[r2SCAN+rVV10] F-modified monoclinic HfO2(001) carrying 7.6 bridging F per nm², after each of 2.8 O per nm² was replaced by 2 F, 1.05 nm² surface cell (remark: a rebuilt layer, which a real surface needn't reach; from a provisional projection; the starting surface has a lower form): pre-modification mean ICOHP of intact back-bonds to F and O at surface Hf sites that receive 1 added F = -4.18 eV, modified-surface average ICOHP of uncleaved back bonds to fluorine and oxygen, for surface hafnium bound to 1 of the introduced fluorine atoms = -4.46 eV
[r2SCAN+rVV10] restructured fluorinated (-111)-oriented monoclinic ZrO2 surface with F, after exchanging 0.8 × 10¹⁴ O atoms/cm² for 2 F apiece, 1.33 nm² surface cell (remark: a rebuilt layer, which a real surface needn't reach; from a provisional projection): pre-modification mean ICOHP of intact back-bonds to F and O at surface Zr sites that receive 1 added F = -3.73 eV, modified-surface average ICOHP of uncleaved back bonds to fluorine and oxygen, for surface zirconium bound to 1 of the introduced fluorine atoms = -3.82 eV
[r2SCAN+rVV10] fluorinated bixbyite In2O3(111), with 3.4 bridging F per nm², after replacing 2.3 O per nm² by 2 F each, 1.78 nm² cell (remark: a rebuilt layer, which a real surface needn't reach; from a provisional projection): pre-modification mean ICOHP of intact back-bonds to F and O at surface In sites that receive 1 added F = -3.49 eV, modified-surface average ICOHP of uncleaved back bonds to fluorine and oxygen, for surface indium bound to 1 of the introduced fluorine atoms = -3.51 eV
[r2SCAN+rVV10] a rearranged form of fluorinated rutile TiO2(110), with terminal F and bridging F, after replacing 3.5 O per nm² by 2 F each, 1.15 nm² cell (remark: a rebuilt layer, which a real surface needn't reach; from a provisional projection; sensitive to the slab's thickness): pre-modification mean ICOHP of intact back-bonds to F and O at surface Ti sites that receive 1 added F = -3.97 eV, modified-surface average ICOHP of uncleaved back bonds to fluorine and oxygen, for surface titanium bound to 1 of the introduced fluorine atoms = -4.41 eV